Calculated properties

Nb3Co2Ge4 (C2/m) by BEEF-vdW => net spin moment 0.11 μB per atom
SnMg2F6 (P-62m) by WC => calculated min. direct gap 4.139 eV
Zn2Rh3As (P-3m1), keeping the Rh3Zn2Sb lattice by r2SCAN meta-GGA => density of states N(E) averaged over approximately E_F ± 0.2 eV 0.392 states/eV per atom
AgAu2Sn4 (R-3m) by DFT (PBEsol) => average volume per atom 23.5 Å^3/atom
ruthenium oxide (P42/mnm), sheared by +6.75% between the [100] and [001] axes by MACE-MPA-0 (machine-learned potential) => energy relative to the unstrained structure 12.88 meV/atom, tangential stress 5.522 GPa
HgMg2S2Te (Imm2), keeping the Cd2HgS2Te lattice by HSE06 hybrid DFT => calculated min. direct gap 1.681 eV
SrGe2I6 (C2/m), biaxially strained by +2% in the (001) plane, cell otherwise fixed by B3LYP => calculated min. direct gap 3.516 eV
ordered Mg1.5Zn0.5VO4 (R-3m), +2.4% uniaxial deformation along [0001], cell otherwise fixed by PBEsol+DMFT => largest long-lived d-shell local moment in the paramagnetic state 0.971 μB, largest unscreened (instantaneous) d-shell local moment 1.530 μB
InZr2Se4 (P2/m) by MGGAC => density of states N(E) averaged over approximately E_F ± 0.2 eV 0.384 states/eV per atom
ordered PbHf0.5Ti0.5O3 (P4/mmm) by MACE-MPA-0 (machine-learned potential) => average volume per atom 13.5 Å^3/atom
MoAu4 (C2/m) by WC => net spin moment 0.00 μB per atom
ordered Fe3Ga0.5In0.5 (P4/mmm) by DFT (PBEsol) => bulk elastic modulus 182 GPa
WSSe (P3m1), P3m1 chemical order, 20% hetero-pairs by GFN1-xTB (tight binding) (remark: doubtful: it relaxed to a cell whose proportions differ from the given one's by over 8%) => energy measured from that of the P3m1 ordering with an unlike-pair fraction of 13% 10.74 meV/atom
LuYN2 (P-3m1), at p = 12 GPa by HSE06 hybrid DFT => calculated E_g 0.82 eV
VTa3C4 (Pm-3m) by DFT-LDA (remark: doubtful: it includes the strain energy of another functional's geometry) => ΔE_f -0.59 eV atom⁻¹
Cu2Pd6B (Fm-3m) by HSE06 hybrid DFT => density of states N(E) averaged over approximately E_F ± 0.2 eV 0.267 states/eV per atom
bismuthyl fluoride (R-3m), sheared by +3% between the [1-100] and [0001] axes by HSE06+D3 => calculated E_g 4.28 eV; vs experimental value: unstrained BiOF (P4/nmm): band gap = 3.4 eV
AuPt4Zr5 (P4/mmm) by r²SCAN+rVV10 => density of states N(E) averaged over approximately E_F ± 0.2 eV 0.894 states/eV per atom
LuCo2As2 (I4/mmm) by HSE03 => density of states N(E) averaged over approximately E_F ± 0.2 eV 0.247 states/eV per atom, DOS spin polarization near E_F -1.59 %, largest on-site spin moment 1.122 μB
WMoTl2CaO8 (R3m) by HSE06 hybrid DFT => calculated E_g 4.56 eV
GaAu2Ti (P4/mmm) by r²SCAN-L => calculated E_g 0.00 eV
Al6Zn6ScY2 (Fmmm) by DFT (PBEsol) => density of states N(E) averaged over approximately E_F ± 0.4 eV 0.285 states/eV per atom
ordered Cs1.5Na1.5Bi (P3m1) by DFT (PBEsol) => average volume per atom 43.7 Å^3/atom
W3TiS4Se4 (P3m1) by r²SCAN+D3(BJ) => ΔE_f -0.91 eV atom⁻¹